Calculated properties

With PET-OMat-S (machine-learned potential), we obtain for hexagonal ordered GaSb0.25P0.75 (P6_3mc, #186) a ΔE_mix vs. P63mc GaP and P63mc GaSb of 40.16 meV/atom.